Simulation summary

r²SCAN on HSE06 geometries predicts that tin substituting for aluminum in α-aluminum(III) oxide [R-3c, no. 167] (charge 0, spin 1/2, about C3 symmetry, nucleus: Al with 6 O at 1.85 to 1.97 Å, 3.67 Å from the atom with the most spin, mean of 3 alike) (remark: this charge is never the stable one) has an aluminum-27 nuclear quadrupole coupling eQV_zz/h of 2.16 MHz and a Voronoi spin population of the atom of 0.001 electrons.